Calculations on an O vacancy near the interface of amorphous HfO2 on amorphous InGaZn4O7 (5.4 Å into the amorphous HfO2 from interface 1, at a site bonded to 3 Hf) with HSE06 (remark: one site in one model; one charge is only metastable; the defect moves or rebonds away from this site; not converged with the cell's size; a lower structure may be missing; this method missed its lab check; includes rebonding) yield a vertical level above valence band of amorphous InGaZn4O7 (charge +1 to +2) of 1.67 eV and a mass-weighted displacement ΔQ between the charge states (+2/+1) of 17.8 amu^½ Å.